First-principles data

1. PdAu₂F₅ in No. 12: vdW-DF3-opt2 (remark: doubtful: the average over energy may be far from the value at the Fermi level itself, and can even change the other way) electronic density of states near the Fermi level (within about 0.2 eV) 0.350 states/eV per atom
2. Au in Fm-3m, +1.5% biaxial strain in the (111) plane, other dimensions held: GGA-PBEsol electronic density of states near the Fermi level (within about 0.2 eV) 0.291 states/eV per atom, mean Fermi velocity ⟨v_F⟩ 13.26 10⁵ m/s, average in-plane normal stress (+ tensile, − compressive) 4.763 GPa